Calculated properties

| Formula | Space group | System | Functional | Remark | Result |
|---|---|---|---|---|---|
| trigonal tungsten semicarbide | P-31m, no. 162 | one Cl atom captured by the C monovacancy, lowest-energy C site, Cl coordinated by 6 W and 7 C, vacancy formation energy included, Cl referenced to Cl$_{2}$ gas and C to the pure element | PBEsol on rescaled r2SCAN geometries | not checked against measurements | solution energy without ZPE correction 4.59 eV; solution energy including r2SCAN zero-point energy 4.63 eV |
| MgAl$_{2}$O$_{4}$ in non-crystalline form | - | one He atom, most stable location in one simulation box, center-to-nearest-atom distance in undisturbed glass: 2.47 Å, shortest contact: He···Al 2.49 Å | rev-vdW-DF2 on r2SCAN+rVV10 geometries | not checked against measurements; a learned potential made the glass | energy of solution from the gas phase (negative if energetically favourable) 0.30 eV |